Computed values

At the r2SCAN on r2SCAN+rVV10 geometries level, a surface N atom (bonded to 4 Al; 0.1 Å below the adsorbate-free surface's top heavy atom; one of 2 alike) beside reacted WF6 (split into F4W (on Al and N) and 2 × F (on Al)) on clean (10-10)-oriented AlN surface (coverage = 1.08/nm2) (remark: other products may be lower) shows an atoms-in-molecules (AIM) charge on N in the ground state of -2.39 e and a Bader charge on N in the core-hole state, including the charge of the hole of -1.75 e.
According to DFT-r2SCAN, Li2MgIn (space group Fm-3m) (remark: not checked against measurements) has a squared free-carrier (Drude) plasma energy of 45.2 eV².
At the optB88-vdW//rev-vdW-DF2 level, decomposition of surface-bound Mo(CH3C(O)CHC(CH2)O) to adsorbed Mo and adsorbed CH3C(O)CHC(CH2)O on molybdenum (111) (remark: this method puts whole depositions too far uphill) shows a reaction energy for separately adsorbed reactants and products of 0.06 eV.
At the DD-PBE0 on r2SCAN geometries level, one Zn interstitial in porous carbon-doped oxide (SiCOH) with a methyl-to-Si ratio of 2/3 (+2 charge state, Fermi level at the middle of the gap, averaged over supercells using the most stable site in each) (remark: not checked against measurements; the glass is a bond-switching model) shows a solution energy relative to a free Zn atom of 0.50 eV.
At the detailed balance with unit sticking on optB88-vdW//rev-vdW-DF2 level, AlH3 adsorbed on Al-terminated RuAl(100) (remark: the same calculation in rev-vdW-DF2 missed its lab check on binding energies) shows a log10 k_des(200 °C) in s⁻¹ of -7.4, a log10 k_des(300 °C) in s⁻¹ of -3.2 and a log10 k_des(400 °C) in s⁻¹ of -0.3.
According to PBE0-D3(BJ)/SMD//B3LYP-D4, aqueous-phase Si–H bond breaking induced by HF2⁻ in the Si(GeH3)2(OH)–H cluster representing SiGe (plus 3 explicit H2O, etchant conc. 1 M, proceeding associatively) (remark: this method missed its lab check; the change with temperature is unreliable) has a per-bond log10 TST rate (rate in s⁻¹) for 1 M etchant at T = 80 °C of 1.7.
According to HISS, N on O's site in amorphous In-Ga-Zn oxide (In:Ga:Zn = 2:2:1) (at an O site originally bonded to Ga at 1.85 Å, Ga at 1.86 Å, In at 2.25 Å) (remark: a learned potential made the glass; not checked against measurements, and a related check on crystals missed; one site in one model) has a (1−/1+) thermodynamic transition level below the conduction band edge of 1.34 eV and a (1−/1+) thermodynamic transition level above the valence band edge of 2.04 eV.
At the transition-state theory on rev-vdW-DF2//r2SCAN+rVV10 level, the reaction O-[C4H12NSi]* + Ta(NMe2)5 → O-Ta(NMe2)4* + [C4H12NSi]NMe2 (Ta(NMe2)5 = pentakis(dimethylamido)tantalum) at a full inhibitor layer of bis(dimethylamino)dimethylsilane (bound by SiMe2(NMe2)2 + H* → SiC4H12N* + C2H7N; 0.7 per nm²) on methylated amorphous SiO2 with 2.8 × 10¹⁴ Si-CH3/cm² and 1.4 × 10¹⁴ OH/cm² (SiOCH model) (surface cell area 1.45 nm², p = 10 Pa) (remark: not checked against measurements; a higher saddle may lie on the way; from a constrained structure, not a true saddle; one patch of a glass that a learned potential made; the slab may have a lower form; with estimated vibrations) shows a log10(net TOF / s⁻¹) at 150 °C, without competing reactions of -31.1, a log10(net TOF / s⁻¹) at 250 °C, without competing reactions of -25.6 and a log10(net TOF / s⁻¹) at 350 °C, without competing reactions of -21.8.
At the DFT-HSE06 level, an Al_Si center in zircon-type hafnium(IV) silicate (charge +1, spin 1, about C2 symmetry, nucleus: O with 1 Si at 1.63 Å and 2 Hf at 2.13 to 2.27 Å, 2.77 Å from the atom with the most spin, mean of 2 alike) (remark: a lower, rearranged state exists) shows a p-orbital spin population in the atom's PAW sphere of 0.025 electrons.
According to one-shot HSE06 on r2SCAN+rVV10 orbitals and geometries, a t-ZrO2 (110) slab in vacuum (P42/nmc, 2 cation layers) (indices defined for lattice constants 3.6, 3.6, 5.2 Å, nothing adsorbed, not allowed to lower its symmetry) (remark: this method missed its lab check; keeps its phase only while its symmetry is held; the k-mesh can miss a band edge) has a mean bulk-based ionization potential (IP) of the top and bottom surfaces of 8.22 eV.
According to RPBE//rev-vdW-DF2, the reaction Ir(CH2CHCH2)(CO)2* → Ir(CO)2* + CH2CHCH2* on Si-terminated IrSi(011) (axes b < a < c) (remark: this method puts whole depositions too far uphill) has a reaction energy for separately adsorbed reactants and products of -0.90 eV.
According to r2SCAN+rVV10, Mo(NMe2)4 adsorbed on hydroxylated monoclinic HfO2(-111), with 2.3 terminal OH and 2.3 bridging OH per nm² (adsorbed as the whole molecule, 0.76 per square nanometre) (remark: not checked against measurements; not fully relaxed) has an adsorption energy E_ads (negative = exothermic) of -1.91 eV.
At the PBEsol on HSE06 geometries level, a Co_i center in elemental silicon (charge +1, spin 1, about Td symmetry, nucleus: Si with 4 Si at 2.35 to 2.36 Å, 4.73 Å from the atom with the most spin, mean of 4 alike) (remark: the isotropic part lacks core polarization) shows an isotropic part of the ²⁹Si hyperfine tensor of 0.65 MHz and an anisotropic HF interaction constant b for ²⁹Si (defined by A∥ = a + 2b) of -0.08 MHz.
According to r2SCAN+rVV10, polar orthorhombic (Pca21) ZrO2 with Gd on 12.5% of the cation sites, Si on 6.25% of the cation sites and compensating vacancies on 3.12% of the O sites (stress-free, one quasi-random Zr26Gd4Si2O62 cell, single domain, axis 1 the long one and 3 along the polarization as counted from fluorite) (remark: the polar phase is strongly distorted; functionals disagree widely) has a clamped-ion term e33^(0) of 0.48 C m⁻² and a relaxed-ion minus clamped-ion piezoelectric constant e33 of -0.98 C m⁻².
At the HSE06 on r2SCAN geometries level, an In atom (neighbours O at 2.08, 2.12, 2.18, 2.19 and 2.24 Å; nearest metal Zn at 3.24 Å; 4.14 Å from the defect) at an O vacancy (charge +1; the missing O was bonded to 2 In, 1 Ga and 1 Zn; nearest metals In at 1.8 Å, In at 2.1 Å, Ga at 2.1 Å, Zn at 2.7 Å and In at 3.1 Å) in amorphous InGaZnO4 (remark: not checked against measurements; a learned potential made the glass; this method's Ga and In couplings were 30 to 70% too small in two measured radicals; the isotropic part lacks core polarization) shows a ¹¹⁵In isotropic hyperfine coupling constant of 76.7 MHz, a weakest principal hyperfine coupling to the indium-115 nucleus of 75.7 MHz, a principal ¹¹⁵In hyperfine coupling constant of intermediate magnitude of 76.1 MHz and a largest-magnitude principal value of the ¹¹⁵In hyperfine tensor of 78.4 MHz.
At the DFT-HSE06 level, a V_N center in disilicon dinitride oxide (space group Cmc21) (charge +2, spin 1/2, about C1 symmetry, nucleus: Si with 1 O at 1.59 Å and 2 N at 1.68 to 1.69 Å, 3.09 Å from the atom with the most spin) (remark: this charge is never the stable one; the isotropic part lacks core polarization) shows an isotropic part of the ²⁹Si hyperfine tensor of -138 MHz and an anisotropic HF interaction constant b for ²⁹Si (defined by A∥ = a + 2b) of -19.6 MHz.
According to DFT-HSE06, freestanding 1T-SnSe2 monolayer with one Ti adatom (remark: a shallow level, mostly set by the cell's size; depends on the cell's size; the same atoms are lower as another defect; such values missed their lab check) has a (0/1+) thermodynamic transition level above the valence band edge of 1.05 eV, a (0/1+) thermodynamic transition level below the conduction band edge of 0.47 eV and a defect level ε(+1/0) with respect to the vacuum level of -5.53 eV.
At the PBEsol ΔSCF on HSE06 geometries level, a Si atom (bonded to 1 H at 1.49 Å and 3 Si at 2.28 to 2.34 Å; 2.1 Å into the Si from the interface) in a stack of SiO2 on (110) silicon (model 2) (remark: atoms' shifts narrowly missed their lab check; one small model of the interface; the frozen core made Si's shifts 12% too large in test molecules) shows a core-level shift (CLS) of Si 2p from its mean binding energy at interior sites of the silicon layer of -0.08 eV, an initial-state Si 2p core-level shift with respect to the average line position in the Si interior of -0.34 eV and a ΔBE(Si 2p) from final-state screening (vs. silicon interior average) of 0.26 eV.
According to DFT-r2SCAN, B segregant at the coincidence interface between Mo(110) and β-Si3N4(0001) (solute coverage 1 atom per 1.05 nm², 15:2 coincidence cell, 19.5° rotation, Si3N4 strained 3.6% and 1.5%) (remark: not checked against measurements; an idealized interface, with no sites tried inside the Si3N4) has an E_seg at the most stable segregation site, relative to an interstitial site in bulk Mo (negative if bound) of -1.54 eV.
According to DFT-HSE06, Sb on S's site in free-standing monolayer 2H-WS2 has a stable defect charge q (EF = midgap) of -1 e, a maximum stable charge state of 0.00 e and a lowest accessible stable charge state q of -1 e.
According to HSE06 (relaxed in HSE06), interstitial O in amorphous Ga2O3 (at a site where it rests at charge 0 as a peroxide ion, with O bonded to Ga at 1.97 Å, Ga at 1.98 Å, and O bonded to Ga at 1.94 Å, Ga at 1.95 Å) (remark: a learned potential made the glass; not checked against measurements, and a related check on crystals missed; one site in one model) has an effective Hubbard correlation energy U of the defect of -0.60 eV.
According to DFT-HSE06, N≡Si3 in place of •C≡Si3 near the {0001} 4H-SiC–SiO2 interface (1.0 Å from the SiO2/4H-SiC(000-1) C-face interface (interface 2), on the 4H-SiC side) (remark: one site in one model; not checked against measurements) has a passivation reaction energy (negative if exothermic) exchanging atoms with N2 molecules and graphite (Fermi level at mid-gap of 4H-SiC) of -3.25 eV.
According to PBEsol ΔSCF on r2SCAN geometries, a Pb_Si center in β-trisilicon tetranitride (charge -2, atom: N with 2 Si at 1.62 Å, 1.8 Å from the defect) (remark: such values missed their lab check) has a ΔEB(N 1s) relative to the same site in the perfect lattice of -3.40 eV and a N 1s binding energy minus its site-averaged value in the defect-free lattice of -3.69 eV.
At the rev-vdW-DF2 level, Ta(CH3O)3(NH3) adsorbed on the N termination of epsilon-TaN(10-11) shows a Bader net charge Q_ads of -0.34 e, an adsorption-induced work function change at a coverage of one adsorbate per 1.12 nm² of -1.55 eV and a harmonic ν_max of the adsorbate of 3428 cm-1.